Computed values

crystal, space group, case, theory, result
beta-sodium disulfide, P6_3/mmc, "neutral Na vacancy (site 2 of 2), 32-atom cell, S-rich", r²SCAN, formation enthalpy 0.66 eV
Al5 As5 Ga1 P1, Cm, -, PBE, E_form -0.21 eV/atom